Simulation summary

We ran harmonic transition-state theory on r2SCAN+rVV10//rev-vdW-DF2 on the reaction Mo((CH3)3CN)2(N(CH3)2)2* → Mo((CH3)3CN)2(N(CH3)2)* + N(CH3)2* on Mo(111) (remark: the same calculation in rev-vdW-DF2 missed its lab check on barriers) and found that its log10 of the rate constant of the forward reaction in s⁻¹ at 200 °C is 10.0, its log10 of the rate constant of the forward reaction in s⁻¹ at 300 °C is 10.5, its log10 of the rate constant of the forward reaction in s⁻¹ at 400 °C is 10.9, its log10 of the reverse rate constant in s⁻¹ at 300 °C, per site at unit coverages is -6.8 and its log10 of the reaction probability per gas-surface collision at 300 °C is 0.0.

We ran harmonic transition-state theory on rev-vdW-DF2 on CH$_{2}$CCH* → CH$_{2}$C* + CH* on Ru(0001) (remark: this method missed its lab check on barriers) and found that its log10 of the rate constant of the forward reaction in s⁻¹ at 200 °C is 4.8, its log10 of the rate constant of the forward reaction in s⁻¹ at 300 °C is 6.2, its log10 of the rate constant of the forward reaction in s⁻¹ at 400 °C is 7.2 and its log10 of the reverse rate constant in s⁻¹ at 300 °C, per site at unit coverages is 1.7.

We ran harmonic transition-state theory on RPBE//rev-vdW-DF2 on the TiSi(210) surface reaction SiH$_{2}$CH$_{3}$* → SiHCH$_{3}$* + H* (Si-terminated slab, cell edges b < c < a) and found that its log10 of the rate constant of the forward reaction in s⁻¹ at 200 °C is 10.8, its log10 of the rate constant of the forward reaction in s⁻¹ at 300 °C is 11.3, its log10 of the rate constant of the forward reaction in s⁻¹ at 400 °C is 11.6 and its log10 of the reverse rate constant in s⁻¹ at 300 °C, per site at unit coverages is 12.4.

We ran harmonic transition-state theory on r2SCAN+rVV10//rev-vdW-DF2 on the reaction Co(Cp)* → Co(cyclo[CCHCHCHCH])* + H* on Si-terminated CoSi2(111) precovered with 2.0 Co(Cp) per nm² (lateral cell area: 1.49 nm²) (remark: the same calculation in rev-vdW-DF2 missed its lab check on clean surfaces' barriers; only an estimate, as no saddle converged) and found that its log10 of the rate constant of the forward reaction in s⁻¹ at 200 °C is -6.6, its log10 of the rate constant of the forward reaction in s⁻¹ at 300 °C is -3.2, its log10 of the rate constant of the forward reaction in s⁻¹ at 400 °C is -0.8 and its log10 of the reverse rate constant in s⁻¹ at 300 °C, per site at unit coverages is -0.9.

We ran harmonic transition-state theory on rev-vdW-DF2 on the reaction cyclo[CCHCHCHCH]* → cyclo[CCCHCHCH]* + H* on Al-terminated γ-TiAl(110) (remark: this method missed its lab check on barriers) and found that its log10 of the rate constant of the forward reaction in s⁻¹ at 200 °C is 13.0, its log10 of the rate constant of the forward reaction in s⁻¹ at 300 °C is 13.1, its log10 of the rate constant of the forward reaction in s⁻¹ at 400 °C is 13.1 and its log10 of the reverse rate constant in s⁻¹ at 300 °C, per site at unit coverages is 2.4.

We ran harmonic transition-state theory on RPBE//rev-vdW-DF2 on the reaction Mo(CH3NCH2)(N(CH3)2)* → Mo(N(CH3)2)* + CH3NCH2* on Si-terminated Mo3Si(110) and found that its log10 of the rate constant of the forward reaction in s⁻¹ at 200 °C is 4.3, its log10 of the rate constant of the forward reaction in s⁻¹ at 300 °C is 6.1, its log10 of the rate constant of the forward reaction in s⁻¹ at 400 °C is 7.3 and its log10 of the reverse rate constant in s⁻¹ at 300 °C, per site at unit coverages is 10.6.

We ran harmonic transition-state theory on RPBE//rev-vdW-DF2 on the H-transfer step from adsorbed CH$_{2}$C(O)CH$_{2}$O to the Cu(111) surface, CH$_{2}$C(O)CH$_{2}$O* → CH$_{2}$C(O)CHO* + H* and found that its log10 of the rate constant of the forward reaction in s⁻¹ at 200 °C is 4.9, its log10 of the rate constant of the forward reaction in s⁻¹ at 300 °C is 6.4, its log10 of the rate constant of the forward reaction in s⁻¹ at 400 °C is 7.5 and its log10 of the reverse rate constant in s⁻¹ at 300 °C, per site at unit coverages is 4.9.

When the reaction Al(CH3)* + H* → Al* + CH4* on Al-terminated θ-CuAl2(001) is calculated with harmonic transition-state theory on r2SCAN+rVV10//rev-vdW-DF2 (remark: the same calculation in rev-vdW-DF2 missed its lab check on barriers; a lower minimum lies just before the saddle), the 200 °C forward rate constant per site at unit coverages, log10(k/s⁻¹) is -4.5, the 300 °C forward rate constant per site at unit coverages, log10(k/s⁻¹) is -1.6 and the 400 °C forward rate constant per site at unit coverages, log10(k/s⁻¹) is 0.5.

We ran harmonic transition-state theory on r2SCAN+rVV10//rev-vdW-DF2 on the surface reaction SiCl$_{2}$N(CH$_{3}$)$_{2}$_ads → N(CH$_{3}$)$_{2}$_ads + SiCl$_{2}$_ads on NbSi$_{2}$(10$\bar{1}$2), Si termination (remark: the same calculation in rev-vdW-DF2 missed its lab check on barriers) and found that its log10 of the rate constant of the forward reaction in s⁻¹ at 200 °C is 6.8, its log10 of the rate constant of the forward reaction in s⁻¹ at 300 °C is 8.0, its log10 of the rate constant of the forward reaction in s⁻¹ at 400 °C is 8.9 and its log10 of the reverse rate constant in s⁻¹ at 300 °C, per site at unit coverages is 9.1.

When the surface step [Al(C$_{2}$H$_{5}$)$_{2}$(acac)]_ads → [Al(C$_{2}$H$_{5}$)$_{2}$]_ads + [acac]_ads on the Al/Co-terminated (110) facet of CoAl (acac: acetylacetonate) is calculated with harmonic transition-state theory on r2SCAN+rVV10//rev-vdW-DF2 (remark: the same calculation in rev-vdW-DF2 missed its lab check on barriers; the program warned about an electronic state; DFT didn't follow the whole path; the slab's lower magnetic state isn't used), the log10 of the rate constant of the forward reaction in s⁻¹ at 200 °C is 3.7, the log10 of the rate constant of the forward reaction in s⁻¹ at 300 °C is 5.4, the log10 of the rate constant of the forward reaction in s⁻¹ at 400 °C is 6.5, the log10 of the reverse rate constant in s⁻¹ at 300 °C, per site at unit coverages is 6.0 and the log10 of the reaction probability per gas-surface collision at 300 °C is 0.0.

We ran harmonic transition-state theory on r2SCAN+rVV10//rev-vdW-DF2 on the reaction CH3CH2OH* + Cl* → CH3CH2O* + HCl* on Rh(111) precovered with 6.0 Cl per nm² (1.01 nm² cell) (remark: the same calculation in rev-vdW-DF2 missed its lab check on clean surfaces' barriers; the slab's lower magnetic state isn't used) and found that its 200 °C forward rate constant per site at unit coverages, log10(k/s⁻¹) is -6.0, its 300 °C forward rate constant per site at unit coverages, log10(k/s⁻¹) is -2.9, its 400 °C forward rate constant per site at unit coverages, log10(k/s⁻¹) is -0.7 and its log10 of the reverse rate constant in s⁻¹ at 300 °C, per site at unit coverages is 5.9.

We ran harmonic transition-state theory on rev-vdW-DF2 on the elementary step Ti(NH$_{2}$)I* + H* → Ti(NH$_{2}$)* + HI* on N/Ti-terminated TiN(100) (remark: this method missed its lab check on barriers; no saddle, and the path may rise further) and found that its 200 °C forward rate constant per site at unit coverages, log10(k/s⁻¹) is -14.5, its 300 °C forward rate constant per site at unit coverages, log10(k/s⁻¹) is -9.4, its 400 °C forward rate constant per site at unit coverages, log10(k/s⁻¹) is -5.9 and its log10 of the reverse rate constant in s⁻¹ at 300 °C, per site at unit coverages is 13.1.

We ran harmonic transition-state theory on rev-vdW-DF2 on SiCl$_{2}$* dissociation to SiCl* + Cl* on the Ti$_{5}$Si$_{3}$(0001) surface exposing both Si and Ti (remark: this method missed its lab check on barriers; the program warned about an electronic state; the barrier may be too low, as DFT didn't follow the whole path; the saddle is mainly another motion than the bond's breaking) and found that its log10 of the rate constant of the forward reaction in s⁻¹ at 200 °C is 6.3, its log10 of the rate constant of the forward reaction in s⁻¹ at 300 °C is 7.5, its log10 of the rate constant of the forward reaction in s⁻¹ at 400 °C is 8.3, its log10 of the reverse rate constant in s⁻¹ at 300 °C, per site at unit coverages is -0.4 and its log10 of the reaction probability per gas-surface collision at 300 °C is 0.0.

We ran harmonic transition-state theory on optB88-vdW//rev-vdW-DF2 on the splitting of surface-bound PH into adsorbed hydrogen and phosphorus atoms on Al/Rh-terminated RhAl(110) (remark: the same calculation in rev-vdW-DF2 missed its lab check on barriers) and found that its log10 of the rate constant of the forward reaction in s⁻¹ at 200 °C is 10.9, its log10 of the rate constant of the forward reaction in s⁻¹ at 300 °C is 11.4, its log10 of the rate constant of the forward reaction in s⁻¹ at 400 °C is 11.7 and its log10 of the reverse rate constant in s⁻¹ at 300 °C, per site at unit coverages is 9.3.

We ran harmonic transition-state theory on optB88-vdW//rev-vdW-DF2 on the reaction cyclo[CH(SiI$_{3}$)CHCHCHCH]* → cyclo[CH(SiI$_{2}$)CHCHCHCH]* + I* on Si-terminated NiSi$_{2}$(111) (remark: the same calculation in rev-vdW-DF2 missed its lab check on barriers) and found that its log10 of the rate constant of the forward reaction in s⁻¹ at 200 °C is 6.1, its log10 of the rate constant of the forward reaction in s⁻¹ at 300 °C is 7.3, its log10 of the rate constant of the forward reaction in s⁻¹ at 400 °C is 8.2, its log10 of the reverse rate constant in s⁻¹ at 300 °C, per site at unit coverages is -1.4 and its log10 of the reaction probability per gas-surface collision at 300 °C is 0.0.

We ran harmonic transition-state theory on r2SCAN+rVV10//rev-vdW-DF2 on dissociation of adsorbed Zn(C$_{2}$H$_{5}$)(acac) into adsorbed Zn(C$_{2}$H$_{5}$) and adsorbed acetylacetonate on the (111) surface of Ni (acac: acetylacetonate) (remark: the same calculation in rev-vdW-DF2 missed its lab check on barriers; no saddle was found on the path) and found that its log10 of the rate constant of the forward reaction in s⁻¹ at 200 °C is 12.8, its log10 of the rate constant of the forward reaction in s⁻¹ at 300 °C is 12.9, its log10 of the rate constant of the forward reaction in s⁻¹ at 400 °C is 13.0, its log10 of the reverse rate constant in s⁻¹ at 300 °C, per site at unit coverages is 11.7 and its log10 of the reaction probability per gas-surface collision at 300 °C is 0.0.

We ran harmonic transition-state theory on optB88-vdW//rev-vdW-DF2 on the reaction ZrI4* + SiCl3* → ZrI3* + SiCl3I* on Si-terminated ZrSi2(021) (axes c < a < b) (remark: the same calculation in rev-vdW-DF2 missed its lab check on barriers; close to its periodic image, so may depend on the cell's size) and found that its 200 °C forward rate constant per site at unit coverages, log10(k/s⁻¹) is 3.1, its 300 °C forward rate constant per site at unit coverages, log10(k/s⁻¹) is 4.9 and its 400 °C forward rate constant per site at unit coverages, log10(k/s⁻¹) is 6.1.

We ran harmonic transition-state theory on r2SCAN+rVV10//rev-vdW-DF2 on the reaction Ru(C$_{6}$H$_{6}$)* → Ru* + C$_{6}$H$_{6}$* on Al-terminated RuAl(100) (remark: the same calculation in rev-vdW-DF2 missed its lab check on barriers; only an estimate, as no saddle converged) and found that its log10 of the rate constant of the forward reaction in s⁻¹ at 200 °C is -12.4, its log10 of the rate constant of the forward reaction in s⁻¹ at 300 °C is -8.0, its log10 of the rate constant of the forward reaction in s⁻¹ at 400 °C is -4.8 and its log10 of the reverse rate constant in s⁻¹ at 300 °C, per site at unit coverages is 6.3.

We ran harmonic transition-state theory on optB88-vdW//rev-vdW-DF2 on the reaction Al(C2H5)2F* → Al(C2H5)2* + F* on Al-terminated Al3Ta(110) (remark: the same calculation in rev-vdW-DF2 missed its lab check on barriers) and found that its log10 of the rate constant of the forward reaction in s⁻¹ at 200 °C is 5.7, its log10 of the rate constant of the forward reaction in s⁻¹ at 300 °C is 7.0, its log10 of the rate constant of the forward reaction in s⁻¹ at 400 °C is 7.9, its log10 of the reverse rate constant in s⁻¹ at 300 °C, per site at unit coverages is 11.5 and its log10 of the reaction probability per gas-surface collision at 300 °C is 0.0.

We ran harmonic transition-state theory on rev-vdW-DF2 on H loss from CH$_{3}$C(CH$_{2}$)CH$_{3}$* to give CH$_{3}$C(CH)CH$_{3}$* and H* on the Si-terminated (10$\bar{1}$1) facet of hexagonal-phase MoSi$_{2}$ (remark: this method missed its lab check on barriers) and found that its log10 of the rate constant of the forward reaction in s⁻¹ at 200 °C is 6.8, its log10 of the rate constant of the forward reaction in s⁻¹ at 300 °C is 7.8, its log10 of the rate constant of the forward reaction in s⁻¹ at 400 °C is 8.6, its log10 of the reverse rate constant in s⁻¹ at 300 °C, per site at unit coverages is 8.2 and its log10 of the reaction probability per gas-surface collision at 300 °C is 0.0.

We ran harmonic transition-state theory on optB88-vdW//rev-vdW-DF2 on the decomposition step of surface-bound cyclic CCHCHCHCHCH to cyclic CCCHCHCHCH plus adsorbed H on Ir(211) (remark: the same calculation in rev-vdW-DF2 missed its lab check on barriers) and found that its log10 of the rate constant of the forward reaction in s⁻¹ at 200 °C is 3.6, its log10 of the rate constant of the forward reaction in s⁻¹ at 300 °C is 5.2, its log10 of the rate constant of the forward reaction in s⁻¹ at 400 °C is 6.4 and its log10 of the reverse rate constant in s⁻¹ at 300 °C, per site at unit coverages is 4.0.

We ran harmonic transition-state theory on RPBE//rev-vdW-DF2 on the reaction SiHI2* → SiHI* + I* on Si-terminated C54-TiSi2(111) and found that its log10 of the rate constant of the forward reaction in s⁻¹ at 200 °C is 12.0, its log10 of the rate constant of the forward reaction in s⁻¹ at 300 °C is 12.0, its log10 of the rate constant of the forward reaction in s⁻¹ at 400 °C is 12.1 and its log10 of the reverse rate constant in s⁻¹ at 300 °C, per site at unit coverages is 9.4.

We ran harmonic transition-state theory on r2SCAN+rVV10//rev-vdW-DF2 on the reaction Ti(N(CH3)2)2Cl2* + AlH3* → Ti(N(CH3)2)2Cl* + AlH3Cl* on Al-terminated Al3Ti(110) (remark: the same calculation in rev-vdW-DF2 missed its lab check on barriers) and found that its 200 °C forward rate constant per site at unit coverages, log10(k/s⁻¹) is 6.0, its 300 °C forward rate constant per site at unit coverages, log10(k/s⁻¹) is 7.3, its 400 °C forward rate constant per site at unit coverages, log10(k/s⁻¹) is 8.2 and its log10 of the reverse rate constant in s⁻¹ at 300 °C, per site at unit coverages is 5.0.

We ran harmonic transition-state theory on optB88-vdW//rev-vdW-DF2 on the H-transfer step from adsorbed CH$_{3}$CH$_{2}$CH$_{2}$C to the Pt(111) surface, CH$_{3}$CH$_{2}$CH$_{2}$C* → CH$_{3}$CH$_{2}$CHC* + H* (remark: the same calculation in rev-vdW-DF2 missed its lab check on barriers) and found that its log10 of the rate constant of the forward reaction in s⁻¹ at 200 °C is 3.4, its log10 of the rate constant of the forward reaction in s⁻¹ at 300 °C is 5.1, its log10 of the rate constant of the forward reaction in s⁻¹ at 400 °C is 6.3 and its log10 of the reverse rate constant in s⁻¹ at 300 °C, per site at unit coverages is 6.2.